Simulation summary

Cs₂Se₃Ti (Cmcm, no. 63)
functional: GGA-PBEsol
remark: doubtful
mh* (harmonic average over directions): 0.420 mₑ

Au₃Nb (Pmmn, no. 59)
functional: r²SCAN
θD from elastic constants: 247.7 K

S₂Se₂TeTi (P1̄, no. 2), under biaxial strain of +3.6% in the (100) plane
functional: HSE03
calculated energy band gap: 0.6 eV

BaITe (Immm, no. 71)
functional: rVV10
remark: doubtful
mh* (harmonic average over directions): 1.242 mₑ